First-principles data

alpha-MoB$_2$ by r2SCAN -> density of states within about 0.2 eV of the Fermi level 0.479 states/eV per atom, mean Fermi velocity 6.573 10⁵ m/s
Au6 La1 Si2 [P4/mmm], (001) in-plane biaxial strain of -0.8% by PBEsol -> density of states within about 0.2 eV of the Fermi level 0.340 states/eV per atom, energy relative to the unstrained cell 0.461 meV/atom, mean in-plane stress, positive in tension -0.598 GPa
Co1 Ni1 P1 [P4/nmm], (100) in-plane biaxial strain of -1.5% by OFR2 (remark: doubtful: the average over energy may be far from the value at the Fermi level itself, and can even change the other way) -> density of states within about 0.2 eV of the Fermi level 0.189 states/eV per atom
Ga1 Ni2 Ti1 [P4/mmm], in the unit cell of TiNi$_2$Al by HSE06 -> density of states within about 0.2 eV of the Fermi level 0.451 states/eV per atom, mean Fermi velocity 4.100 10⁵ m/s
NiAu8 [I4/mmm] by SG4 -> density of states within about 0.2 eV of the Fermi level 0.400 states/eV per atom
ErZrBi [P4/nmm] by PBEsol (remark: doubtful) -> density of states within about 0.2 eV of the Fermi level 3.035 states/eV per atom
full-Heusler Co$_2$FeSi by PBEsol+SOC (remark: doubtful: the average over energy may be far from the value at the Fermi level itself, and can even change the other way) -> density of states within about 0.2 eV of the Fermi level 1.185 states/eV per atom
CrCo2Ge [P4/mmm], at 6 GPa by r2SCAN -> density of states within about 0.2 eV of the Fermi level 0.383 states/eV per atom, mean Fermi velocity 3.145 10⁵ m/s, spin polarisation near the Fermi level 93.00 %, largest spin moment on one atom 2.142 μB
Mo5 Ni1 Pt1 Ti1 [Pmm2], in the unit cell of TiTa$_5$NiPt by PBEsol -> density of states within about 0.2 eV of the Fermi level 1.269 states/eV per atom
Mn2SnAl [P4/mmm] by r2SCAN (remark: doubtful: it relaxed to a cell whose proportions differ from the given one's by over 8%) -> density of states within about 0.2 eV of the Fermi level 0.656 states/eV per atom, mean Fermi velocity 3.883 10⁵ m/s, spin polarisation near the Fermi level -56.91 %, largest spin moment on one atom 3.412 μB
C1 Nb2 Si1 [P6$_3$/mmc] by WC -> density of states within about 0.2 eV of the Fermi level 0.356 states/eV per atom
Nb2 Ni1 S4 Se2 [C2/m] by LDA -> density of states within about 0.2 eV of the Fermi level 0.195 states/eV per atom
Ga1 Lu4 Mg3 [P4/mmm] by LDA -> density of states within about 0.2 eV of the Fermi level 0.880 states/eV per atom
CrPd2Ag [P4/mmm], at 16 GPa by HSEsol -> density of states within about 0.2 eV of the Fermi level 0.406 states/eV per atom, spin polarisation near the Fermi level 52.26 %, largest spin moment on one atom 3.673 μB
Cu1 Ir3 Si4 Zr2 [P$\bar{4}$m2], (001) plane strained biaxially by +3%, remaining dimensions unchanged by HSE06 -> density of states within about 0.2 eV of the Fermi level 0.400 states/eV per atom, energy relative to the unstrained cell 32.94 meV/atom, mean in-plane stress, positive in tension 10.42 GPa
Mo2 Se6 Ti1 [P3m1], +1.8% shear, axes [1$\bar{1}$00] and [11$\bar{2}$0] by rev-vdW-DF2 (remark: doubtful: the average over energy may be far from the value at the Fermi level itself, and can even change the other way) -> density of states within about 0.2 eV of the Fermi level 0.192 states/eV per atom
MoCo5 [Cmmm], -3% biaxial strain in the (100) plane by PBEsol -> density of states within about 0.2 eV of the Fermi level 1.326 states/eV per atom, spin polarisation near the Fermi level -18.65 %, largest spin moment on one atom 0.984 μB, energy relative to the unstrained cell 24.09 meV/atom, mean in-plane stress, positive in tension -12.36 GPa
MgIr2Ge2 [Pmmn] by HSE06 -> density of states within about 0.2 eV of the Fermi level 0.241 states/eV per atom
Mo5 Zr3 [Im$\bar{3}$m] by LDA (VWN) -> density of states within about 0.2 eV of the Fermi level 1.258 states/eV per atom
Mo1 Ta2 Te6 [C2/m] by LDA (remark: doubtful) -> density of states within about 0.2 eV of the Fermi level 0.353 states/eV per atom
Sn4B2TeSe [P-6m2] by PBEsol -> density of states within about 0.2 eV of the Fermi level 0.327 states/eV per atom
SrRuSn3 [I4mm], on the lattice of SrNiSn3 by optB88-vdW -> density of states within about 0.2 eV of the Fermi level 0.679 states/eV per atom
Al1 Ge2 Mo2 Ni3 W1 [Pm] by r2SCAN -> density of states within about 0.2 eV of the Fermi level 0.805 states/eV per atom
ordered LaAs$_{0.8}$P$_{0.2}$ [R$\bar{3}$m] by TPSS -> density of states within about 0.2 eV of the Fermi level 0.099 states/eV per atom